Computed values

When unstrained Ni2B (I4/mcm) is measured, the band gap is 0 eV (metallic, no gap). Within rev-vdW-DF2, Ni2B [I4/mcm] (+2.4% uniaxial strain along [001]) is found to have a calculated bandgap energy of 0.0 eV.

Within r²SCAN+D3(BJ)-ATM, Zn$_{5}$MgS$_{3}$Se$_{3}$ [P3m1, no. 156] (+2.4% (0001) biaxial strain, out-of-plane dimension fixed) is found to have a calculated bandgap energy of 2.1 eV.

Sn$_{5}$GeSi$_{3}$C [Cm, no. 8] (at 1.5 GPa) was studied in HSE06, where its calculated bandgap energy equals 0.0 eV.

NaP$_{3}$ [I4/mcm, no. 140] was studied in M06-SX, where its calculated bandgap energy equals 1.1 eV.